According to DFT (LDA), HfSi5C6 (P3m1) has a volume of 10.9 Å³ per atom.
At the DFT-PBE level, Ho2NiAs2 (P63/mmc) shows a volume of 20.5 Å³ per atom.